DFT results

## Ge₂Si₇Sn₇ [P2]
LDA results
density of states within about 0.4 eV of the Fermi level: 0.059 states/eV per atom

## Mo₄Al₃ intermetallic [I4/mmm], Fe incorporated on the Mo sublattice (Fe_Mo) (next to 6 Al and 8 Mo), 1 of 20 replaced
HSE06 results
density of states within about 0.4 eV of the Fermi level: 0.398 states/eV per atom